{"formula": "bare cubic TaN(100), distorted", "case": "surface N atom (bonded to 4 Ta, and to C of the adsorbate; 0.3 Å above the adsorbate-free surface's top heavy atom) beside intact adsorbed acetic acid, coverage 0.65 per nm²", "xc": "r2SCAN+rVV10", "remark": "the thin slab distorts; the surface is metastable, as it has a lower form; at best metastable, as a reacted form is lower", "distance from N to its nearest bonded Ta neighbour [Å]": 2.22, "distance from N to its farthest bonded Ta neighbor [Å]": 2.27, "length of the N-C bond to the adsorbed species [Å]": 1.47}